Computed values

With MACE-MPA-0 (machine-learned potential), we obtain for Ta₃Nb₄VC₈ in Cm a bulk elastic modulus of 305 GPa.

Calculations on SbTaO₄ in Pc with MACE-MPA-0 (machine-learned potential) yield a bulk elastic modulus of 75 GPa.

Calculations on YAl₃F₁₂ in Im3̄m with SevenNet-l3i5 (machine-learned potential) yield a bulk elastic modulus of 104 GPa.

With Stillinger-Weber (force field), we obtain for CdHg4ZnSe3Te3 in Cm a bulk elastic modulus of 50 GPa.

Calculations on Zn6TeS2Se3 in C2 with PET-OMAD-S+D3(BJ) (machine-learned potential) yield a bulk elastic modulus of 69 GPa.

With GGA-PBE, we obtain for YAl₃N₄ in Cmmm a bulk elastic modulus of 209 GPa.

Calculations on Ga₃Al₂PSbAs₃ in Cm with PET-OMat-S (machine-learned potential) yield a bulk elastic modulus of 60 GPa.

Calculations on Ir₂PtPd₂Ni₃Si₄ in Pm with SevenNet-0 (machine-learned potential) yield a bulk elastic modulus of 185 GPa.

Calculations on Pb₂SeS in P4/mmm with SCAN yield a bulk elastic modulus of 57 GPa.

Calculations on Mg₂GeSiN₄ in Pc with PET-MAD-S 1.6+D3(BJ) (machine-learned potential) yield a bulk elastic modulus of 169 GPa.

Calculations on Si₃Ge₅ in P4̄3m with GGA-PBE yield a bulk elastic modulus of 70 GPa.

Calculations on CaSbAsO₆ in P312 with GGA-PBEsol yield a bulk elastic modulus of 114 GPa.